formula	space group	functional	mean interlayer distance [Å]
InGa5Se4S2	Cm, No. 8	PBE+D3(BJ)	7.950